Simulation summary

r2SCAN meta-GGA run on Cu2AuIn4 in R-3m finished: L* value = 90, a* value = 0.00, yellowness (b*) = -3, chroma C* = 3
r²SCAN with spin–orbit coupling run on C10H13ClN3O3P in P-1 finished: spin splitting of the valence band = 0.00 meV, coefficient α of the SOC-induced valence-band spin splitting = 0.00 eV Å, spin splitting of the conduction band = 0.00 meV, coefficient α of the linear-in-k spin splitting in the conduction band = 0.00 eV Å
r2SCAN meta-GGA run on Sc6GeSi2Se3 in C2/m finished: free-carrier plasma frequency = 2.53 eV, rms band velocity at the Fermi level = 5.59 ×10⁵ m/s, ρλ = 44.2 ×10⁻¹⁶ Ω m², lowest plasma frequency ωp = 2.28 eV, maximum Drude plasma frequency = 2.69 eV, resistivity scaling figure of merit ρλ for the best axis = 39.5 ×10⁻¹⁶ Ω m²
HSE06 hybrid DFT run on Ca(OH)Br in C2/m finished: calculated band gap Eg = 5.96 eV
r²SCAN+rVV10 run on SnBiSb2 in P4/mmm finished: free-carrier plasma frequency = 8.46 eV, rms band velocity at the Fermi level = 14.2 ×10⁵ m/s, ρλ = 10.2 ×10⁻¹⁶ Ω m², lowest plasma frequency ωp = 8.20 eV, maximum Drude plasma frequency = 8.59 eV, resistivity scaling figure of merit ρλ for the best axis = 9.97 ×10⁻¹⁶ Ω m²
r²SCAN+rVV10 run on Rb2LiCrS4 in Fddd finished: formation enthalpy = -1.13 eV atom⁻¹
r2SCAN meta-GGA run on Pt5ZnBi in P4/mmm finished: σ_abs/V for a small spherical nanoparticle in water at λ = 400–700 nm = 12 μm²/μm³, σ_abs/V for a small spherical nanoparticle in water at λ = 700–1350 nm = 3.1 μm²/μm³
r2SCAN meta-GGA run on LaPt5 in P6/mmm finished: Vzz(La) = 14.6 ×10²¹ V/m², η of the EFG at La = 0.00, modulus of the lanthanum nuclear quadrupole coupling e²Qq/h = 72.9 MHz, highest La NQR frequency = 15.6 MHz
r2SCAN meta-GGA run on ScZr2Ir3 in P4/mmm finished: calculated band gap Eg = 0.00 eV
r2SCAN meta-GGA run on MnAs2 in Pnnm finished: stiffness coefficient c11 = 158 GPa, stiffness coefficient c12 = 41.2 GPa, stiffness coefficient c13 = 61.9 GPa, stiffness coefficient c22 = 180 GPa, stiffness coefficient c23 = 34.7 GPa, stiffness coefficient c33 = 77.1 GPa
r²SCAN+rVV10 run on AgTa2Te4 in Pm finished: per-atom electron population of the occupied Ag(4d) states = 9.9, Ag 4d-band center vs. EF (occupied states) = -4.31 eV, per-atom electron population of the occupied Ta(5d) states = 4.1, Ta 5d-band center vs. EF (occupied states) = -2.24 eV, per-atom electron population of the occupied Te(5s) states = 1.8, Te 5s-band center vs. EF (occupied states) = -11.47 eV
r2SCAN meta-GGA run on B2 YIr in Pm-3m finished: abs(m_spin) on Ir (SOC) = 0.18 Bohr magnetons
r2SCAN meta-GGA run on Co3Pt7 in C2/m finished: calculated band gap Eg = 0.00 eV
r²SCAN+rVV10 run on C11H16Cl2CuN4 in P-1 finished: modulus of rigidity (G) = 7.3 GPa, Young's modulus = 19.6 GPa, Poisson's ratio (μ) = 0.35, mass per unit volume = 1.77 g/cm3, bulk modulus = 18.2 GPa, universal elastic anisotropy index = 3.3
r2SCAN meta-GGA run on Fe2CoNi3 in Cmmm finished: density of states at the Fermi energy = 0.49 per eV per atom
r2SCAN meta-GGA run on Fe7Co in Im-3m finished: Vzz(Co) = 0.00 ×10²¹ V/m²
r²SCAN+rVV10 run on Rb3Pu3TaSe8 in R-3m finished: Pu atomic magnetic moment μ(Pu) = 4.86 Bohr magnetons, Ta atomic magnetic moment μ(Ta) = 0.55 Bohr magnetons
r2SCAN meta-GGA run on Rh2AgGa2 in P4/mbm finished: minimum rhodium–gallium bond distance d_min = 2.52 Å, minimum silver–gallium bond distance d_min = 2.74 Å
r2SCAN meta-GGA run on HfPd2Bi in P4/mmm finished: Vzz(Hf) = 14.9 ×10²¹ V/m², η of the EFG at Hf = 0.00, modulus of the hafnium nuclear quadrupole coupling e²Qq/h = 1216 MHz, highest Hf NQR frequency = 261 MHz, Vzz(Pd) = -7.69 ×10²¹ V/m², η of the EFG at Pd = 0.00
r²SCAN+rVV10 run on C8H8N2O4 in P-1 finished: me* (19° from [101]) = 1.7 m₀, me* at 11° from b = 2.1 m₀, me* (20° from [10−1]) = 36 m₀
r²SCAN+rVV10 shifted to the HSE06 gap run on Tl5Te2Br in I4/mcm finished: real part of the refractive index at 589 nm with the electric field perpendicular to c = 4.88, refractive index at 589 nm for light polarized along c = 4.85
r2SCAN meta-GGA run on Na4Sn2Si3O12 in R-3c finished: formation energy relative to the convex hull = 5 meV/atom, cohesive energy Ec = 5.25 eV atom⁻¹, mass per unit volume = 3.88 g/cm3, formation energy per atom including spin-orbit coupling = -2.438 eV atom⁻¹
r²SCAN+U run on SrV(PO4)2 in P-1 finished: hole effective mass mh* at 4° to the [110] axis = 3.7 m₀, hole effective mass mh* at 21° to the [1−10] axis = 10 m₀, mh* (18° from c*) = 23 m₀
r²SCAN+rVV10 run on CeSCl in P21/c finished: magnetization M = 0.33 μ_B/atom
r2SCAN meta-GGA run on Ti6AlC4 in Cmcm finished: interband ε2 at 0.5 eV = 28, interband ε2 at 0.75 eV = 30, interband ε2 at 1 eV = 26, interband ε2 at 1.25 eV = 23, interband ε2 at 1.5 eV = 19, interband ε2 at 2 eV = 18
r2SCAN meta-GGA run on Au6InGe2 in C2/m finished: modulus of the germanium nuclear quadrupole coupling e²Qq/h = 19.1 MHz, highest Ge NQR frequency = 3.19 MHz
r2SCAN meta-GGA run on K2Ni2USe4 in P-1 finished: formation enthalpy = -1.13 eV atom⁻¹
r2SCAN meta-GGA run on ZrNi2Ge3 in I4/mmm finished: per-atom electron population of the occupied Ge(4p) states = 2.9, Ge 4p-band center vs. EF (occupied states) = -4.12 eV
r2SCAN meta-GGA run on YCu4In in F-43m finished: density of states at the Fermi energy = 0.035 per eV per atom
r2SCAN meta-GGA run on HoPd2Ge2 in I4/mmm finished: σ_abs/V for a small spherical nanoparticle in water at λ = 400–700 nm = 24 μm²/μm³, σ_abs/V for a small spherical nanoparticle in water at λ = 700–1350 nm = 6.4 μm²/μm³
r2SCAN meta-GGA run on Tb3Au3Ga8 in Immm finished: average interband ε₂ between 800 and 2500 nm = 43
r2SCAN meta-GGA run on AgPtInO4 in Imma finished: electron effective mass along b = 0.38 m₀, me*[001] = 0.46 m₀, effective mass of electrons along the crystallographic a axis = 0.67 m₀